r²SCAN run on TiNi2Cu2 in Immm finished: density of electronic states at εF = 0.58 per eV per atom